Simulation summary

TM run on indium gallium aluminum oxide (InGaAl2O6) [No. 15], (001) surface plane, 10.4 Å slab (remark: doubtful: it includes the strain energy of another functional's geometry) finished: surface energy γ = 1.21 J/m²
BEEF-vdW run on HfCo3Al2 [P-3m1] finished: near-Fermi-level density of states (DOS, window half-width ≈ 0.4 eV) = 0.507 states/eV per atom, spin polarization near the Fermi level = 35.36 %, largest local magnetic moment (spin contribution) = 0.583 Bohr magnetons
DFT (PBEsol) run on K4Zn2PbSn intermetallic [No. 38] finished: lattice constant a = 6.288 Å, b lattice parameter = 10.83 Å, lattice parameter c = 8.181 Å, ρ_calc = 3.654 g/cm^3, avg. NN distance r_NN = 3.138 Å, average nearest-neighbor distance around Zn (CN = 2) = 2.624 Å
HSE06 hybrid DFT run on strontium scandium bismuth oxide (Sr2ScBiO6) [No. 14], (010) surface plane, 8.7 Å slab finished: IP = 6.86 eV
DFT-LDA run on ZrNb4Mn5 intermetallic [No. 123] (remark: doubtful: it includes the strain energy of another functional's geometry) finished: formation energy from the elements = -0.11 eV per atom
HSE06 hybrid DFT run on CaMg3Zn8 [Cm] finished: near-Fermi-level density of states (DOS, window half-width ≈ 0.4 eV) = 0.256 states/eV per atom
HSE06 hybrid DFT run on cadmium mercury zinc telluride (Cd2Hg3Zn2Te7) [No. 8], neutral point defect V_Zn (site 1 of 2), 42-site supercell (remark: doubtful: the run may have ended in a false, metastable or unconverged electronic or spin state) finished: computed maximum gap around the Fermi energy = 0.494 eV, computed E_gap (HOMO-LUMO) = 0.000 eV
HSE06 hybrid DFT run on magnesium cadmium sulfide (Mg2Cd3S5) [No. 160] finished: computed maximum gap around the Fermi energy = 2.691 eV, computed E_gap (HOMO-LUMO) = 2.691 eV
HSE06 hybrid DFT run on BaIr intermetallic [No. 166], (11-20) surface plane, 6.5 Å slab finished: magnetic moment per atom = 0.16 Bohr magnetons per atom
r2SCAN meta-GGA run on calcium squarate(110) [No. 141], 7.3 Å slab finished: IP = 7.21 eV
DFT-LDA run on titanium germanide (Ti2Ge) [No. 140] finished: near-Fermi-level density of states (DOS, window half-width ≈ 0.4 eV) = 0.709 states/eV per atom
DFT (PBEsol) run on F3Ir2O2 [No. 15] finished: bulk modulus K = 143 GPa